DFT results

[HSE06] tetragonal Ag₂BaSn₂(100) slab (space group I4/mmm, no. 139), 9.6 Å film: DOS near E_F (about ±0.2 eV) = 0.357 states/eV per atom
[r2SCAN] orthorhombic AlAs₄Ga₂In (space group Pmm2, no. 25): lattice constant a = 4.081 angstrom, cell parameter along the b axis = 4.085 angstrom, unit-cell parameter c = 11.58 angstrom
[PBEsol] PtPd2Au (space group C2/m), In substituting for Au, 1 in 9: DOS near E_F (about ±0.4 eV) = 1.213 states/eV per atom
[r2SCAN] triclinic C₄Hf₃Mo (space group P1̄, no. 2), N_C defect (next to 5 Hf and 1 Mo), 1 in 16: DOS near E_F (about ±0.4 eV) = 0.309 states/eV per atom
[HSE06+D3(BJ)] Hf3SSe3Te2 (space group P3m1), neutral S vacancy, 36-atom cell, from the pure elements (remark: doubtful: it includes the strain energy of another functional's geometry): formation energy E_f = 5.29 eV
[r2SCAN] LaZn5Ga7 (space group C2), neutral Zn vacancy (next to 6 Ga and 4 Zn), 26-atom cell: DOS near E_F (about ±0.4 eV) = 0.332 states/eV per atom
[PBEsol] hexagonal GaHf₂Mn₃(101̄0) slab (space group P6₃/mmc, no. 194), 12.7 Å film: calculated band-gap energy = 0.00 eV
[r2SCAN] RbCuO2 (space group C2/c), K substituting for Rb, 1 in 8: lattice constant a = 4.795 angstrom, cell parameter along the b axis = 11.84 angstrom, unit-cell parameter c = 5.404 angstrom, average distance from the impurity site to the 6 nearest atoms = 2.828 angstrom, change in cell volume per atom = -1.298 %
[B3PW91] monoclinic SiO₂ (silica) (space group C2/m, no. 12), Li_Si defect (site 1 of 2), 1 in 12: calculated widest band gap in the vicinity of the Fermi level = 3.847 eV, calculated energy gap between occupied and unoccupied states = 1.438 eV, total spin moment per cell = 1 Bohr magnetons, maximum local spin moment = 0.381 Bohr magnetons; vs experiment: undoped SiO2 (α-quartz, P3121): band gap 8.9 eV
[AM05] orthorhombic LiNaPo₂S₂Se₂ (space group F222, no. 22): calculated band-gap energy = 0.00 eV
[PBEsol] orthorhombic HfNbO₈Ti₂ (space group Pmm2, no. 25), V_O⁰ defect (site 5 of 8), 24-atom cell: DOS near E_F (about ±0.4 eV) = 0.359 states/eV per atom
[HISS] tetragonal ScW(100) slab (space group P4/nmm, no. 129), 11.2 Å film: calculated band-gap energy = 0.00 eV